Task: estimate the r²SCAN result for BaNi₃Au₂ (space group #191).
Answer: site moments (Ni) 0.51 μB

Task: estimate the r²SCAN+rVV10 result for K₃Ac₂PuSe₆ (space group #12).
Answer: site moments (Pu) 4.85 μB

Task: estimate the r²SCAN+U+rVV10 result for TlVHCl₆ (space group #1).
Answer: site moments (V) 0.93 μB

Q: What does r²SCAN give for Co₂Ni₄Pt₃ (space group #12)?
A: The site moments (Co) is 2.14 μB.

Q: What does r²SCAN+rVV10 give for Cs₂MnNbSe₄ (space group #70)?
A: The site moments (Mn) is 3.94 μB and the site moments (Nb) is -0.26 μB.

Task: estimate the r²SCAN+rVV10 result for MnTi₂S₆ (space group #164).
Answer: site moments (Mn) 3.04 μB

Q: What does r²SCAN give for Ti5NbCo6 (space group Immm)?
A: The site moments (Nb) is 0.20 μB.

Task: estimate the r²SCAN result for FrKN₄ (space group #141).
Answer: site moments (N) 0.11 μB

Task: estimate the r²SCAN result for Fe3Ir (space group Immm).
Answer: site moments (Ir) 0.83 μB

Q: What does r²SCAN give for Ti₂NbCo (space group #123)?
A: The site moments (Ti) is -0.11 μB, the site moments (Nb) is -0.04 μB and the site moments (Co) is 1.34 μB.

Task: estimate the r²SCAN result for FeCo₅Al₄ (space group #123).
Answer: site moments (Fe) 3.04 μB

Q: What does r²SCAN give for Zr₂FeCu (space group #123)?
A: The site moments (Zr) is -0.43 μB, the site moments (Fe) is 1.92 μB and the site moments (Cu) is -0.08 μB.

Task: estimate the r²SCAN result for Mn₂PdS₄ (space group #227).
Answer: site moments (Mn) 3.41 μB, site moments (Pd) -0.45 μB and site moments (S) -0.15 μB

Task: estimate the r²SCAN result for RhGeRuO₆ (space group #102).
Answer: site moments (Rh) -0.21 μB and site moments (Ru) 0.79 μB

Q: What does r²SCAN give for TaVNi (space group #74)?
A: The site moments (Ta) is 0.07 μB, the site moments (V) is 0.31 μB and the site moments (Ni) is 0.38 μB.

Task: estimate the r²SCAN result for V₂MoFe (space group #123).
Answer: site moments (V) -0.95 μB, site moments (Mo) 0.47 μB and site moments (Fe) 2.43 μB

Task: estimate the r²SCAN+U result for HgIn₂NpCl₆ (space group #146).
Answer: site moments (Np) 2.89 μB

Q: What does r²SCAN+U+rVV10 give for CoMn₂O₆ (space group #64)?
A: The site moments (Co) is 1.17 μB and the site moments (Mn) is 2.68 μB.

Task: estimate the r²SCAN+U result for Bi2MnGaO6 (space group P1).
Answer: site moments (Mn) 3.33 μB

Task: estimate the r²SCAN result for hexagonal MnPtGa (space group P63/mmc).
Answer: site moments (Mn) 4.03 μB, site moments (Pt) 0.12 μB and site moments (Ga) -0.06 μB

Task: estimate the r²SCAN result for TiTa3Mn4 (space group P4/mmm).
Answer: site moments (Ti) -0.22 μB

Q: What does r²SCAN+rVV10 give for NpBrCl₄ (space group #2)?
A: The site moments (Np) is 2.17 μB and the site moments (Br) is -0.08 μB.

Q: What does r²SCAN+U give for BaMnCr₂O₈ (space group #164)?
A: The site moments (Mn) is 4.09 μB and the site moments (Cr) is 0.15 μB.

Q: What does r²SCAN+U give for Cu₂CoO₄ (space group #227)?
A: The site moments (Cu) is 0.96 μB, the site moments (Co) is -2.28 μB and the site moments (O) is 0.40 μB.

Task: estimate the r²SCAN+rVV10 result for UP₂Se₆ (space group #84).
Answer: site moments (U) 2.02 μB

Task: estimate the r²SCAN+U+rVV10 result for CsMnICl₆ (space group #5).
Answer: site moments (Mn) 3.72 μB and site moments (I) -0.30 μB

Task: estimate the r²SCAN result for V6CoRu5 (space group Immm).
Answer: site moments (Co) 1.58 μB

Q: What does r²SCAN+rVV10 give for NaGeVS₃ (space group #11)?
A: The site moments (V) is 1.72 μB.

Task: estimate the r²SCAN result for Zr₂MnRu₅B₂ (space group #127).
Answer: site moments (Mn) 3.29 μB

Task: estimate the r²SCAN+U+rVV10 result for Cs2CrI2Cl2 (space group Cmce).
Answer: site moments (Cr) 3.49 μB and site moments (I) -0.03 μB

Q: What does r²SCAN give for PtAu₂F₈ (space group #14)?
A: The site moments (Pt) is 0.07 μB and the site moments (Au) is 0.50 μB.

Q: What does r²SCAN+U give for CuFe₃(PO₄)₄ (space group #6)?
A: The site moments (Cu) is -0.95 μB.